PBEsol gives SrPtSi3 (I4mm) an intrinsic resistivity at 300 K of 20.9 micro-ohm cm. r2SCAN predicts that LiZrSiAs (P4/nmm) has an intrinsic resistivity at 300 K of 18.2 micro-ohm cm. r2SCAN gives BBeTa (I41md, No. 109) an intrinsic resistivity at 300 K of 10.4 micro-ohm cm. PBEsol gives GaIrLiPt (F-43m, No. 216) an intrinsic resistivity at 300 K of 2.9 micro-ohm cm. PBEsol gives GeIrTh (P-62m, No. 189) an intrinsic resistivity at 300 K of 45.1 micro-ohm cm. PBEsol predicts that Au3Ba2Zn (P-6m2, No. 187) has an intrinsic resistivity at 300 K of 47.7 micro-ohm cm. r2SCAN predicts that ScMoB3 (Cmcm) has an intrinsic resistivity at 300 K of 22.5 micro-ohm cm. PBEsol predicts that N2OsZr2 (I4/mmm, No. 139) has an intrinsic resistivity at 300 K of 42.3 micro-ohm cm. PBEsol predicts that B20 GaPt has an intrinsic resistivity at 300 K of 27.6 micro-ohm cm. PBEsol gives In5RhYb (P4/mmm, No. 123) an intrinsic resistivity at 300 K of 12.6 micro-ohm cm. r2SCAN predicts that B2CHf4Sn2 (R-3m, No. 166) has an intrinsic resistivity at 300 K of 16.3 micro-ohm cm. r2SCAN predicts that YbIn3 (Pm-3m) has an intrinsic resistivity at 300 K of 9.9 micro-ohm cm. r2SCAN predicts that HfZrAu2Ga2 (P-6m2) has an intrinsic resistivity at 300 K of 54.0 micro-ohm cm. r2SCAN gives NaLiPd2 (P-6m2) an intrinsic resistivity at 300 K of 3.5 micro-ohm cm. PBEsol predicts that BSi2Ti6 (P-62m, No. 189) has an intrinsic resistivity at 300 K of 29.6 micro-ohm cm. r2SCAN predicts that HMgPd3 (Pm-3m, No. 221) has an intrinsic resistivity at 300 K of 29.1 micro-ohm cm. PBEsol gives FeB-type NiY (Pnma, No. 62) an intrinsic resistivity at 300 K of 35.6 micro-ohm cm. r2SCAN predicts that As2CuNiSr (I-4m2, No. 119) has an intrinsic resistivity at 300 K of 34.8 micro-ohm cm. r2SCAN gives CsRb2 (P63/mmc, No. 194) an intrinsic resistivity at 300 K of 8.2 micro-ohm cm. PBEsol gives UHf3C4 (I4/mmm) an intrinsic resistivity at 300 K of 15.7 micro-ohm cm. PBEsol predicts that K5Li5Sb2 (P-3m1, No. 164) has an intrinsic resistivity at 300 K of 16.5 micro-ohm cm. PBEsol predicts that AuNTa2 (P-6m2, No. 187) has an intrinsic resistivity at 300 K of 28.1 micro-ohm cm. r2SCAN gives half-Heusler BiMgNi an intrinsic resistivity at 300 K of 10.0 micro-ohm cm. r2SCAN gives InLiMgPt (F-43m, No. 216) an intrinsic resistivity at 300 K of 6.0 micro-ohm cm. r2SCAN gives TiAl3-type InPd3 (I4/mmm, No. 139) an intrinsic resistivity at 300 K of 4.5 micro-ohm cm. r2SCAN predicts that B4HfTi2 (Immm, No. 71) has an intrinsic resistivity at 300 K of 13.2 micro-ohm cm. PBEsol gives CuSb3Zr2 (P-4m2, No. 115) an intrinsic resistivity at 300 K of 43.7 micro-ohm cm. r2SCAN predicts that Al5CuTi2 (P4/mmm, No. 123) has an intrinsic resistivity at 300 K of 8.4 micro-ohm cm. r2SCAN predicts that NZr2 (P42/mnm, No. 136) has an intrinsic resistivity at 300 K of 27.5 micro-ohm cm. PBEsol gives Ca2H12Na2Rh3 (Fmmm, No. 69) an intrinsic resistivity at 300 K of 3.5 micro-ohm cm. r2SCAN predicts that C15 CaPd2 has an intrinsic resistivity at 300 K of 21.3 micro-ohm cm. r2SCAN predicts that BeCoRhTi (F-43m, No. 216) has an intrinsic resistivity at 300 K of 11.0 micro-ohm cm.